Computed values

## Li4Ca3Si2N6 in C2/c
DD-r²SCANH results
theoretical band gap: 4.76 eV

## Ta2Te2O11 in C2/c
hybrid DFT (HSE06) results
theoretical band gap: 3.02 eV

## Cs2InAsTe in Pbcm
hybrid DFT (HSE06) results
theoretical band gap: 1.92 eV

## Ba5Sn2O9 in C2/m
hybrid DFT (HSE06) results
theoretical band gap: 3.68 eV